Calculated properties

HgGa₄Sb₄S in #160 | GGA-PBEsol | energy of formation -0.16 eV/atom
KGaS₃ in #36 | PET-OMAD-S (machine-learned potential) | energy of formation -0.42 eV/atom
AgAl₂S₃I in #8 | LDA (remark: doubtful: it includes the strain energy of another functional's geometry) | energy of formation -0.91 eV/atom
Ba₈Cu₃Au in #12 | GGA-PBEsol | energy of formation -0.09 eV/atom
TiNi₂Si in #194 | GGA-PBEsol | energy of formation -0.75 eV/atom
Nb₃B₄ in #71 | r²SCAN | energy of formation -0.84 eV/atom
HgGeS in #156 | GGA-PBEsol | energy of formation -0.11 eV/atom
SnGe₂C₅ in #160 | optB88-vdW (remark: doubtful: it includes the strain energy of another functional's geometry) | energy of formation 1.01 eV/atom
YCuAu₂ in #123 | optB86b-vdW | energy of formation -0.41 eV/atom
Hf₃ZrAl₂ in #164 | MACE-MPA-0 (machine-learned potential) | energy of formation -0.28 eV/atom
Ag2B2Te3Se in C2 | SevenNet-l3i5 (machine-learned potential) | energy of formation 0.10 eV/atom
Cd3TeS2 in C2 | r²SCAN | energy of formation -0.61 eV/atom